1. Si-terminated (0001) surface of 4H-SiC with one hydrogen atom adsorbed on each terminal Si, O atom (in H3O4Ru; bonded to Ru) of reacted RuO4 (split into ORu (on C and Si) and 3 × OH (with H from the slab, on Si)), coverage 1.02 per nm²: r²SCAN+rVV10 (remark: other products may be lower) O–Ru bond length 1.74 angstrom, height above the topmost non-hydrogen atom of the adsorbate-free surface 3.0 angstrom